Computed values

CdAuP3 (#12) was studied in PBE+D3, where its electronic DOS in a window of about ±0.4 eV centered on the Fermi energy equals 0.234 states/eV per atom.
Within r2SCAN, TlTaS3 (Pnma) is found to have an E_f of -1.0 eV per atom.